[PBE0-D3(BJ)//ωB97X-D3(BJ)] the gas-phase dissociative ionization e⁻ + Ta(NtBu)(OH) → Ta(OH) + NtBu⁺ (rearranged) + 2 e⁻ (remark: not checked against measurements): thermodynamic energy threshold E_thr at 0 K = 12.00 eV
[HSE06] an O vacancy near the interface of amorphous Al2O3 on bixbyite In2O3(001), 4.7 Å into the bixbyite In2O3 from interface 1 (remark: one site in one model; shallow levels aren't counted): equilibrium charge state (EF at the VBM of bixbyite-phase In₂O₃) = 2 e, energetically favored defect charge for a Fermi energy at the bottom of the bixbyite In₂O₃ conduction band = 1 e
[rev-vdW-DF2] CH₂ICHO adsorbate on Ru(0001) (remark: some starts fell apart, so it may be short-lived): ΔE_ZPE,ads = -0.01 eV, Bader net charge Q_ads = -0.52 e, adsorption-induced work function change at a coverage of one adsorbate per 1.02 nm² = -0.80 eV, highest harmonic vibrational frequency of the adsorbate = 3021 cm⁻¹
[B2GP-PLYP-D3(BJ)//ωB97X-D3(BJ)] the gas-phase dissociation VOCl2 → VOCl + Cl (remark: not checked against measurements): energy required to break the bond at T = 0 K = 4.27 eV
[RPBE//rev-vdW-DF2] dissociation of adsorbed CH₂CH into CH₂C* and H* on Al-terminated RuAl(100) (remark: not checked against measurements): reaction energy for separately adsorbed reactants and products = 0.94 eV
[r²SCAN+rVV10] one Pt atom adsorbed on 2% biaxially tensile-strained free-standing pristine graphene (remark: this method missed its lab check): maximum binding energy over all sites, relative to the free atom (positive = bound) = 1.89 eV, energy at the top of the pass-through barrier, relative to the atom far from the sheet = 6.87 eV, energy at the most stable site relative to bulk Pt = 4.22 eV, E_f of the penetration transition state (μ_Pt = bulk Pt) = 12.98 eV
[ωB97M(2)//PBE0-D3(BJ)] gas-phase reaction GaF2Cl → GaF2 + Cl (remark: not checked against measurements): BDE at 298 K = 399.8 kJ/mol
[ωB97M-V//ωB97X-D3(BJ)] gas-phase dissociation WF6(SMe2)⁻ (in loosely held pieces) → WF6⁻ + Me2S (remark: not checked against measurements): energy change on dissociation at 0 K = 0.28 eV
[B2GP-PLYP-D3(BJ)//ωB97X-D3(BJ)] the gas-phase dissociative electron attachment e⁻ + TaF(NH2) → Ta(NH2) + F⁻ (remark: not checked against measurements; a ground state's spin is unsure; spin-contaminated): thermodynamic energy threshold E_thr at 0 K = 3.18 eV
[r²SCAN+rVV10] ordered GeSe₀.₇₅S₀.₂₅ (#2), fluorine-for-sulfur substitution, ordered phase of the alloy: shortest F–Ge bond length, q = +1 = 2.05 Å, Δr(F) from the lattice site, q = +1 = 0.74 Å, shortest F–Ge bond length, q = -1 = 1.87 Å, Δr(F) from the lattice site, q = -1 = 0.72 Å
[one-shot HSE06 on r²SCAN+rVV10 orbitals and geometries] free-standing (010) slab of antipolar orthorhombic (Pbca) ZrO₂ with 6 cation layers, clean surfaces, biaxial strain ε = +1.5%, indices of the 10.1 × 5.3 × 5.1 Å bulk cell (remark: this method missed its lab check; the k-mesh can miss a band edge): E_vac − E_VBM(bulk) averaged over both surfaces = 9.51 eV
[r²SCAN+rVV10] PF₃ on clean Cu(111), coverage 1.14 × 10¹⁴ cm⁻², molecular state: distortion energy of the surface on adsorption = 0.03 eV, adsorbate strain energy (distortion/interaction analysis) = 0.01 eV, interaction energy of adsorbate and substrate frozen in their adsorbed geometries = -1.08 eV, change in nonlocal dispersion energy on adsorption = -0.27 eV, zero-point vibrational energy difference upon adsorption = 0.04 eV, highest harmonic wavenumber of the adsorbate = 865 cm⁻¹
[r²SCAN-D4//ωB97X-D3(BJ)] reactant complex of the gas-phase reaction Mo(cyclo[CH2CHCHCHCHCHCH])(CO)2 + SiH(OSiH3)3 → MoH(cyclo[CH2CHCHCHCHCHCH])(Si(OSiH3)3)(CO)2, singlet; second reactant: a molecular model of a hydride; surface modeled: silica (remark: not checked against measurements): enthalpy relative to the separated reactants at 298 K = -81.6 kJ/mol
[r²SCAN on r²SCAN+rVV10 geometries] (0001) face of beta-Si₃N₄ bearing 6.0 NH₂ and 6.0 NH species per square nanometre, N atom (in Cl2H3HfN2; bonded to H, N and Hf) of the adsorbed product of the step N-HfCl3* + N2H4 → N-HfCl2(NHNH2)* + HCl (earlier: HfCl4 binds at N-H and loses Cl as HCl), 0.67 nm⁻² coverage (remark: the product may have lower forms): ground-state partial charge on N from Bader analysis = -0.89 e, final-state Bader charge of N, including the core-hole charge = -0.85 e, ΔN_Bader of the adsorbate (core-hole state minus ground state, overestimates charge transfer) = 0.23
[HSE06-D3(BJ)//r²SCAN+rVV10] Al₂O₃(0001) (α phase, bare surface), ligand transfer O* + CCl4 → O-CCl3* + Cl*, which hands Cl to a top Al atom (originally bonded to 3 O), lateral cell area of 1.37 nm² (remark: not checked against measurements; other bonds change too; the saddle may be that of another motion): reverse barrier = 2.72 eV
[optB88-vdW//r²SCAN+rVV10] clean (110) surface of tungsten, reaction benzotriazole → C6H4N3* + H* (by C-H scission), lateral cell area: 1.13 nm² (remark: not checked against measurements): ΔE_rxn (separated reactants → adsorbed products) = -3.66 eV